{"formula": "amorphous InGaZnO4 of low density (5.24 g/cm³)", "case": "Ga atom (bonded to 4 O; 3.20 Å from the defect) at an O vacancy holding one H (charge +1; as H on metal; the missing O was bonded to 2 Ga and 1 Zn; nearest metals Ga at 1.9 Å, Zn at 2.7 Å, Ga at 3.1 Å, Zn at 3.2 Å and Ga at 3.3 Å)", "xc": "DFT (r2SCAN)", "remark": "such values missed their lab check; a learned potential made the glass", "⁷¹Ga NMR quadrupolar coupling parameter C_Q [MHz]": -18.3, "asymmetry η_Q of the quadrupole coupling tensor": 0.80}